{"compound": "BaGaSbO5", "space_group": "C2/c", "system": "holes", "method": "HSE06 + SOC", "600 K Seebeck coefficient when doped to 1e+18 carriers per cubic centimeter [μV/K]": 773, "600 K Seebeck coefficient when doped to 1e+19 carriers per cubic centimeter [μV/K]": 574, "600 K Seebeck coefficient when doped to 1e+20 carriers per cubic centimeter [μV/K]": 376, "600 K Seebeck coefficient when doped to 1e+21 carriers per cubic centimeter [μV/K]": 179}
{"compound": "Ba3SeS2", "space_group": "P-3m1", "system": "electrons", "method": "r²SCAN + SOC", "600 K Seebeck coefficient when doped to 1e+18 carriers per cubic centimeter [μV/K]": -592, "600 K Seebeck coefficient when doped to 1e+19 carriers per cubic centimeter [μV/K]": -394, "600 K Seebeck coefficient when doped to 1e+20 carriers per cubic centimeter [μV/K]": -204, "600 K Seebeck coefficient when doped to 1e+21 carriers per cubic centimeter [μV/K]": -64}
{"compound": "SiOF2", "space_group": "Pnna", "system": "electrons", "method": "r²SCAN + SOC", "600 K Seebeck coefficient when doped to 1e+18 carriers per cubic centimeter [μV/K]": -522, "600 K Seebeck coefficient when doped to 1e+19 carriers per cubic centimeter [μV/K]": -325, "600 K Seebeck coefficient when doped to 1e+20 carriers per cubic centimeter [μV/K]": -148}
{"compound": "double perovskite LiBa2ReO6", "system": "electrons", "method": "HSE06 + SOC", "600 K Seebeck coefficient when doped to 1e+18 carriers per cubic centimeter [μV/K]": -693, "600 K Seebeck coefficient when doped to 1e+19 carriers per cubic centimeter [μV/K]": -495, "600 K Seebeck coefficient when doped to 1e+20 carriers per cubic centimeter [μV/K]": -299, "600 K Seebeck coefficient when doped to 1e+21 carriers per cubic centimeter [μV/K]": -122}
{"compound": "C8H5N4NaO4", "space_group": "P-1", "system": "electrons", "method": "HSE06 + SOC", "remark": "The electrons are so heavy that they may hop rather than move in bands, which the calculation assumes", "600 K Seebeck coefficient when doped to 1e+18 carriers per cubic centimeter [μV/K]": -721, "600 K Seebeck coefficient when doped to 1e+19 carriers per cubic centimeter [μV/K]": -522, "600 K Seebeck coefficient when doped to 1e+20 carriers per cubic centimeter [μV/K]": -324, "600 K Seebeck coefficient when doped to 1e+21 carriers per cubic centimeter [μV/K]": -122}
{"compound": "In2S3", "space_group": "I41/amd", "system": "electrons", "method": "HSE06 + SOC", "600 K Seebeck coefficient when doped to 1e+18 carriers per cubic centimeter [μV/K]": -371, "600 K Seebeck coefficient when doped to 1e+19 carriers per cubic centimeter [μV/K]": -185, "600 K Seebeck coefficient when doped to 1e+20 carriers per cubic centimeter [μV/K]": -57}
{"compound": "Y3ScO6", "space_group": "Cmc2_1", "system": "electrons", "method": "HSE06 + SOC", "600 K Seebeck coefficient when doped to 1e+18 carriers per cubic centimeter [μV/K]": -736, "600 K Seebeck coefficient when doped to 1e+19 carriers per cubic centimeter [μV/K]": -538, "600 K Seebeck coefficient when doped to 1e+20 carriers per cubic centimeter [μV/K]": -340, "600 K Seebeck coefficient when doped to 1e+21 carriers per cubic centimeter [μV/K]": -142}
{"compound": "Sr2SnSe3", "space_group": "Immm", "system": "electrons", "method": "HSE06 + SOC", "600 K Seebeck coefficient when doped to 1e+18 carriers per cubic centimeter [μV/K]": -586, "600 K Seebeck coefficient when doped to 1e+19 carriers per cubic centimeter [μV/K]": -388, "600 K Seebeck coefficient when doped to 1e+20 carriers per cubic centimeter [μV/K]": -199, "600 K Seebeck coefficient when doped to 1e+21 carriers per cubic centimeter [μV/K]": -57}
{"compound": "La3AgSnS7", "space_group": "P6_3", "system": "holes", "method": "HSE06 + SOC", "600 K Seebeck coefficient when doped to 1e+18 carriers per cubic centimeter [μV/K]": 662, "600 K Seebeck coefficient when doped to 1e+19 carriers per cubic centimeter [μV/K]": 464, "600 K Seebeck coefficient when doped to 1e+20 carriers per cubic centimeter [μV/K]": 272, "600 K Seebeck coefficient when doped to 1e+21 carriers per cubic centimeter [μV/K]": 102}
{"compound": "Sr3Ag2Sc2O5S2", "space_group": "I4/mmm", "system": "holes", "method": "r²SCAN + SOC", "600 K Seebeck coefficient when doped to 1e+18 carriers per cubic centimeter [μV/K]": 680, "600 K Seebeck coefficient when doped to 1e+19 carriers per cubic centimeter [μV/K]": 482, "600 K Seebeck coefficient when doped to 1e+20 carriers per cubic centimeter [μV/K]": 283, "600 K Seebeck coefficient when doped to 1e+21 carriers per cubic centimeter [μV/K]": 91}
{"compound": "Na2SnO3", "space_group": "C2/c", "system": "electrons", "method": "HSE06 + SOC", "600 K Seebeck coefficient when doped to 1e+18 carriers per cubic centimeter [μV/K]": -448, "600 K Seebeck coefficient when doped to 1e+19 carriers per cubic centimeter [μV/K]": -255, "600 K Seebeck coefficient when doped to 1e+20 carriers per cubic centimeter [μV/K]": -95}
{"compound": "AgPF6", "space_group": "Fm-3m", "system": "electrons", "method": "r²SCAN + SOC", "600 K Seebeck coefficient when doped to 1e+18 carriers per cubic centimeter [μV/K]": -527, "600 K Seebeck coefficient when doped to 1e+19 carriers per cubic centimeter [μV/K]": -330, "600 K Seebeck coefficient when doped to 1e+20 carriers per cubic centimeter [μV/K]": -149}